First-principles data

Calculations on AlBeSiO3N (P63/m) with r2SCAN meta-GGA yield a compression modulus of 195 GPa.

With r2SCAN meta-GGA, we obtain for elemental silver (Cmcm) a D_calc of 10.26 g/cm3, an E_compound − E_competing phases of 23 meV/atom, a cohesive energy of 2.85 eV per atom and a N(E_F) of 0.25 per eV per atom. As measured, Ag (Fm-3m) has a density of 10.49 g/cm³ (at STP) and a cohesive energy of 2.95 eV per atom (at 0 K).

Calculations on zinc titanium nitride (I-42d) with Meep, on r2SCAN with the gap of HSE06 yield an extinction ratio of the wire grid at 248 nm of 48.8 dB and a wire-grid polarizer transmittance at 248 nm of 30 %.

Calculations on WTiC2 (R-3m) with DFT (PBEsol) yield an ω_log of 20.8 meV, a London penetration depth λ_L in the clean limit of 47 nm, a clean-limit coherence length of 58 nm, a Fermi-surface variation of the superconducting energy gap Δ of 52 % and an electron–phonon coupling constant times mean square phonon energy of 1101 meV².

With Boltzmann equation in PET-MAD, on a structure that the potential relaxed and DFT didn't, we obtain for SnAu2Rb2Se2S2 (Pbcn) (temperature: 300) a directionally averaged lattice contribution to the thermal conductivity at 300 K (MLFF + BTE) of 0.32 W/m-K, a maximum directional lattice thermal conductivity κ_lat at T = 300 K (BTE with MLIP force constants) of 0.47 W/m-K, a lattice thermal conductivity along the least conductive direction at 300 K (BTE, machine-learned potential) of 0.19 W/m-K, a lattice thermal conductivity anisotropy ratio κ_max/κ_min at 300 K (BTE, machine-learned potential) of 2.41, a κ_L,avg (300 K, isotopically pure, BTE, MLIP) of 0.33 W/m-K and a MLIP-predicted mean relative line width of the phonon modes at 300 K from the Peierls-Boltzmann equation of 5.94 %.

With HSE06 hybrid DFT, we obtain for AuKS (I4/mmm) a calculated bandgap of 2.14 eV.

Calculations on GaLuO3 (R-3) with r2SCAN meta-GGA yield a net magnetic moment μ of 0.00 μB/atom.

With r2SCAN+rVV10, we obtain for the (101) Hg3SeS2 surface (P42/mnm) a surface energy σ of 0.19 J/m2.

Calculations on LiLa2Mg16 (R3m) with r2SCAN meta-GGA yield an electron–phonon coupling constant times mean square phonon energy of 127 meV² and a r2SCAN logarithmically averaged phonon energy ħω_log of 15.0 meV.

Calculations on PaNa3O4 (P2/c) with r2SCAN+rVV10 yield an elastic shear modulus of 38 GPa and a modulus of elasticity in tension of 96 GPa.

Calculations on In4LaRbI8 (P1) with r2SCAN meta-GGA yield an electronic contribution to the dielectric constant from r2SCAN of 5.67.

With r2SCAN+rVV10, we obtain for SnSrSe2 (R-3m) a D_calc of 5.20 g/cm3, an E_compound − E_competing phases of 75 meV/atom and a cohesive energy of 4.06 eV per atom.

Calculations on TiZrCa2O6 (P21/c) with r2SCAN meta-GGA (remark: without LO-TO splitting) yield an ω_max(Γ) of 789 cm^-1.

Calculations on the (103) IrRh3Sc4 surface (I4/mmm) with r2SCAN meta-GGA yield a work function φ of 3.41 eV.

With r2SCANh, we obtain for Nb2Ta2CaSrO12 (P2/c) a calculated direct band gap of 5.09 eV, a bandgap calculated with spin–orbit coupling (SOC) of 5.07 eV, a D_calc of 6.19 g/cm3 and an E_compound − E_competing phases of 23 meV/atom.

With r2SCAN+D4, we obtain for Y5N3F4 (R-3m) a V/N of 14.0 Å³ per atom.

With r2SCAN+rVV10, we obtain for In2GeTe (I-42d) (temperature: 300) a κ_L along c at 300 K (r2SCAN-BTE) of 4.84 W/m-K.

Calculations on Zr3YKCs8Sb4As4 (C2) with HSE06 hybrid DFT yield a calculated bandgap of 1.15 eV.

Calculations on YLi2NaP2 (P-3m1) with HSE06 with spin-orbit coupling where it matters, at 300 K yield a m*_DOS,e (HSE06) of 1.26 m_0.

Calculations on InSbTe (P-3m1) with isotropic Eliashberg theory in r2SCAN yield an isotropic Eliashberg T_c of 4.3 K.

Calculations on Mo3Bi2Te3 (C2/m) with r2SCAN+rVV10 yield an E_f of -0.17 eV per atom.

Calculations on CdZr3O (Cmcm) (spin-orbit: if heavy) with r2SCAN meta-GGA yield an Allen-Dynes logarithmic average frequency ω_ln (r2SCAN, any SOC correction included) of 16.9 meV, a r2SCAN London penetration depth λ_L in the clean limit, including any SOC correction of 73 nm, a ξ_clean (r²SCAN, incl. spin-orbit coupling correction, if any) of 842 nm and an electron–phonon coupling constant times mean square phonon energy (r2SCAN, including any spin–orbit correction) of 209 meV².

Calculations on L12 PtAu3 (Pm-3m) with r2SCAN meta-GGA yield an elastic shear modulus of 21 GPa and a modulus of elasticity in tension of 61 GPa.

With r2SCAN+U, we obtain for Ni3K2TeO8 (P21/c) a V/N of 13.8 Å³ per atom.

Calculations on Mg2ScLaLi2Sb4 (P-3m1) (temperature: 300, bands: hse06) with Boltzmann transport at a constant relaxation time (r2SCAN's bands fitted to HSE06's, with spin-orbit coupling) yield an undoped Seebeck coefficient at 300 K of -38 μV/K.

With r2SCAN+rVV10, we obtain for the (10-11) surface of TiOsP (P-62m) a work function φ of 4.04 eV.

Calculations on RhCoZnO4 (Imma) with r2SCAN meta-GGA yield a V/N of 10.2 Å³ per atom.

Calculations on Ca3Mg2O2N2 (R-3m) with HSE06 hybrid DFT yield a net magnetic moment μ of 0.00 μB/atom.

With Boltzmann equation in r2SCAN, we obtain for CdMgSb2 (P212121) (temperature: 300) a κ_l,avg (300 K, phonon BTE, r2SCAN) of 1.86 W/m-K, a smallest principal value of the lattice thermal conductivity tensor at 300 K from the Boltzmann transport equation with r²SCAN of 1.69 W/m-K, a max-to-min anisotropy ratio of the phonon thermal conductivity at 300 K from r²SCAN BTE calculations of 1.20, an average frequency-normalised phonon linewidth at 300 K (Boltzmann transport, r2SCAN) of 2.60 % and an off-diagonal share of the lattice thermal conductivity at 300 K from r2SCAN Boltzmann transport of 5.00 %.

With r2SCAN meta-GGA, we obtain for TaKS2 (P63/mmc) an E_f of -1.33 eV per atom.

With r2SCAN meta-GGA, we obtain for the (212) AlGa2Hf surface (P4/mmm) a surface energy σ of 1.04 J/m2.

Calculations on Nb3TiO6 (P6322) with HSE06 hybrid DFT yield a calculated bandgap of 1.40 eV.